| formula | case | theory | distance from W to As (the 4 nearest As) [Å] |
|---|---|---|---|
| GaAs | W dopant on a Ga site, neutral charge state with 1 unpaired electron | r2SCAN | 2.44 |